Eu$_6$IO$_{12}$ (R$\bar{3}$) by r²SCAN -> magnetic moment 1.9 μB per atom